First-principles data

| formula | space group | system | theory | remark | result |
|---|---|---|---|---|---|
| CdCa<sub>2</sub>O<sub>3</sub> | Immm | in the Ca<sub>2</sub>MgO<sub>3</sub> lattice | MACE-MPA-0 (machine-learned potential) | - | VRH shear modulus G 78.63 GPa; Hill Young's modulus E<sub>H</sub> 203.1 GPa; isotropic Poisson ratio (VRH) 0.291; longitudinal sound velocity v<sub>l</sub> (polycrystalline) 7.141 km/s; polycrystalline transverse sound velocity 3.874 km/s; θ<sub>D</sub> from the mean sound velocity 551.5 K |
| Ir3PtCu2 | P4mm | - | SevenNet-l3i5 (machine-learned potential) | - | VRH shear modulus G 59.61 GPa; Hill Young's modulus E<sub>H</sub> 160.7 GPa; stiffness matrix element C11 303.8 GPa; stiffness matrix element C12 122.4 GPa; stiffness matrix element C13 158.2 GPa; stiffness matrix element C33 170.7 GPa |
| AlIn<sub>3</sub>ScN<sub>5</sub> | Imm2 | - | MACE-MPA-0 (machine-learned potential) | - | VRH shear modulus G 50.71 GPa; Hill Young's modulus E<sub>H</sub> 134.5 GPa; isotropic Poisson ratio (VRH) 0.326; longitudinal sound velocity v<sub>l</sub> (polycrystalline) 5.943 km/s; polycrystalline transverse sound velocity 3.021 km/s; θ<sub>D</sub> from the mean sound velocity 413.0 K |
| Ag2In2S3Te | C2 | - | DFT (PBEsol) | - | VRH shear modulus G 15.36 GPa; Hill Young's modulus E<sub>H</sub> 42.22 GPa; isotropic Poisson ratio (VRH) 0.375; longitudinal sound velocity v<sub>l</sub> (polycrystalline) 3.776 km/s; polycrystalline transverse sound velocity 1.690 km/s |
| SrAl2 | P6/mmm | - | PET-OMAD-S (machine-learned potential) | doubtful: it relaxed to a cell whose proportions differ from the given one's by over 8% | VRH shear modulus G 24.45 GPa; Hill Young's modulus E<sub>H</sub> 58.81 GPa; stiffness matrix element C11 109.0 GPa; stiffness matrix element C12 17.59 GPa; stiffness matrix element C13 28.70 GPa; stiffness matrix element C33 23.41 GPa |
| InIrS<sub>4</sub> | P2/m | in the IrAuS<sub>4</sub> lattice | r2SCAN meta-GGA | - | VRH shear modulus G 35.08 GPa; Hill Young's modulus E<sub>H</sub> 87.71 GPa; isotropic Poisson ratio (VRH) 0.250; longitudinal sound velocity v<sub>l</sub> (polycrystalline) 4.069 km/s; polycrystalline transverse sound velocity 2.349 km/s |
| Ga<sub>2</sub>CuTi | Cmcm | in the ScCuGa<sub>2</sub> lattice | PET-MAD-S 1.6 (machine-learned potential) | - | VRH shear modulus G 42.02 GPa; Hill Young's modulus E<sub>H</sub> 108.9 GPa; isotropic Poisson ratio (VRH) 0.296; longitudinal sound velocity v<sub>l</sub> (polycrystalline) 4.706 km/s; polycrystalline transverse sound velocity 2.532 km/s; θ<sub>D</sub> from the mean sound velocity 334.8 K |
| Pb<sub>2</sub>HgBa<sub>4</sub> | R-3m | in the Sr<sub>4</sub>HgPb<sub>2</sub> lattice | r2SCAN meta-GGA | - | VRH shear modulus G 14.63 GPa; Hill Young's modulus E<sub>H</sub> 39.08 GPa; stiffness matrix element C11 61.97 GPa; stiffness matrix element C12 33.13 GPa; stiffness matrix element C13 26.50 GPa |
| GaW<sub>3</sub>C<sub>2</sub> | P6<sub>3</sub>/mmc | - | PET-OMat-S (machine-learned potential) | - | VRH shear modulus G 96.88 GPa; Hill Young's modulus E<sub>H</sub> 253.9 GPa; stiffness matrix element C11 339.3 GPa; stiffness matrix element C12 133.9 GPa; stiffness matrix element C13 186.9 GPa; stiffness matrix element C33 317.2 GPa |
| AlCo<sub>2</sub> | P6<sub>3</sub>/mmc | - | EAM (force field) | - | VRH shear modulus G 40.72 GPa; Hill Young's modulus E<sub>H</sub> 111.7 GPa; stiffness matrix element C11 230.2 GPa; stiffness matrix element C12 141.9 GPa; stiffness matrix element C13 77.64 GPa; stiffness matrix element C33 256.6 GPa |
| CuPdLa<sub>2</sub>Sb<sub>2</sub>O<sub>2</sub> | P-4m2 | - | MACE-MPA-0 (machine-learned potential) | - | VRH shear modulus G 29.21 GPa; Hill Young's modulus E<sub>H</sub> 77.40 GPa; stiffness matrix element C11 112.2 GPa; stiffness matrix element C12 63.68 GPa; stiffness matrix element C13 55.43 GPa; stiffness matrix element C33 94.76 GPa |
| HfMnRhGe | F-43m | - | PET-OMat-S+D3(BJ) (machine-learned potential) | - | VRH shear modulus G 93.29 GPa; Hill Young's modulus E<sub>H</sub> 242.6 GPa; stiffness matrix element C11 352.4 GPa; stiffness matrix element C12 127.4 GPa; stiffness matrix element C44 82.32 GPa; isotropic Poisson ratio (VRH) 0.300 |